Simulation summary

## HfTi2Te6 (P-31m)
rev-vdW-DF2 results
DOS near E_F (about ±0.4 eV): 0.515 states/eV per atom
mixing energy relative to TiTe2 and HfTe2 in the P-3m1 structure: 9.210 meV/atom